Calculated properties

Hf5TiMo2Ga4 [Cm] by vdW-DF2 (remark: doubtful: it includes the strain energy of another functional's geometry) -> formation energy -0.2 eV atom⁻¹
Al1 Cr1 F6 [R-3, rhombohedral] by RPA@r2SCAN -> formation energy -3.4 eV atom⁻¹
CsK5Bi2 [P3m1] by DFT (PBEsol) -> formation energy -0.4 eV atom⁻¹
Mo1 Ru4 Ti3 [P4/mmm, tetragonal] by PET-OMat-S (machine-learned potential) -> formation energy -0.5 eV atom⁻¹
Ba1 O2 Ru2 S4 [C2, monoclinic] by SCAN+rVV10 -> formation energy -1.0 eV atom⁻¹
Ag2GaAl2 [P-3m1] by r2SCAN+D3(BJ) -> formation energy 0.1 eV atom⁻¹
Hg1 Pb3 Sn1 Te5 [R3m, rhombohedral] by DFT (PBEsol) -> formation energy -0.3 eV atom⁻¹
Ba3 N2 S2 Sr2 [Cm, monoclinic] by r2SCAN+SOC -> formation energy -1.4 eV atom⁻¹
Au4 P2 Sr1 [R-3m, rhombohedral] by SCAN (remark: doubtful: it includes the strain energy of another functional's geometry) -> formation energy -0.3 eV atom⁻¹
As1 C2 Ga1 W4 [P-6m2, hexagonal] by HSE06 hybrid DFT (remark: doubtful: it includes the strain energy of another functional's geometry) -> formation energy 0.2 eV atom⁻¹
Ba3 La1 [Pmm2, orthorhombic] by HSE06 hybrid DFT -> formation energy 0.2 eV atom⁻¹
Mg2Zn3Se4Te [R3m] by r2SCAN+D3(BJ) -> formation energy -1.0 eV atom⁻¹
C3 Mo4 V2 [P31m, trigonal] by SevenNet-l3i5 (machine-learned potential) -> formation energy -0.3 eV atom⁻¹
ordered SrZn0.5Cd0.5OSe [Cm, monoclinic] by BEEF-vdW -> formation energy -1.8 eV atom⁻¹
ordered Ba0.5Sr0.5ScSe3 [Cm, monoclinic] by optB88-vdW (remark: doubtful: it includes the strain energy of another functional's geometry) -> formation energy -1.8 eV atom⁻¹
As1 Cd1 Se3 [R-3, rhombohedral] by rVV10 -> formation energy -0.2 eV atom⁻¹
SnPbSSe [Cm] by WC (remark: doubtful: it includes the strain energy of another functional's geometry) -> formation energy -0.5 eV atom⁻¹
Sn3Se4Te2 [P-3m1] by BEEF-vdW -> formation energy -0.2 eV atom⁻¹
Ga2 Mg1 [Fd-3m, cubic] by DFT (PBEsol) -> formation energy -0.1 eV atom⁻¹ [lab value: Ga2 Mg1 (phase not stated): formation enthalpy -34.2 kJ/mol, or -0.11815 eV/atom (referred to solid Mg and solid Ga)]
Na2SnCl4F2 [C2/m] by SG4 (remark: doubtful: it includes the strain energy of another functional's geometry) -> formation energy -1.7 eV atom⁻¹
Pb1 Pt2 Si1 Zr2 [R3m, rhombohedral] by PET-OMat-S (machine-learned potential) -> formation energy -0.9 eV atom⁻¹
Nb3 Ru1 [Fm-3m, cubic] by HSE06 hybrid DFT -> formation energy -0.3 eV atom⁻¹
PbCd5S6 [R3] by r2SCAN meta-GGA -> formation energy -0.7 eV atom⁻¹
Cu2In [Cmcm] by vdW-DF3-opt1 (remark: doubtful: it includes the strain energy of another functional's geometry) -> formation energy 0.0 eV atom⁻¹ [lab value: Cu2In (η, P63/mmc): formation enthalpy -24 kJ/mol]
Au3 Nb1 W2 [P4/mmm, tetragonal] by PBEsol+SOC (remark: doubtful: it includes the strain energy of another functional's geometry) -> formation energy 0.2 eV atom⁻¹
Ag1 La1 Se3 Sr1 [Cmcm, orthorhombic] by HSE06 hybrid DFT -> formation energy -1.8 eV atom⁻¹
ordered ZrS2Br1.5Cl0.5 [P1, triclinic] by rVV10 -> formation energy -1.5 eV atom⁻¹
Al1 Ba1 O8 Sb2 [P-3m1, trigonal] by DFT (PBEsol) -> formation energy -1.7 eV atom⁻¹
C1 N3 Nb4 [Cmm2, orthorhombic] by DFT (PBEsol) -> formation energy -1.1 eV atom⁻¹
full-Heusler LuPd2Sn by SevenNet-l3i5 (machine-learned potential) -> formation energy -0.9 eV atom⁻¹
Ag1 Al1 Sn1 Te4 [I-4, tetragonal] by r2SCAN+rVV10 (remark: doubtful: it includes the strain energy of another functional's geometry) -> formation energy -0.3 eV atom⁻¹
Au1 Hf1 Ti1 [P-3m1, trigonal] by DFT-LDA -> formation energy -0.3 eV atom⁻¹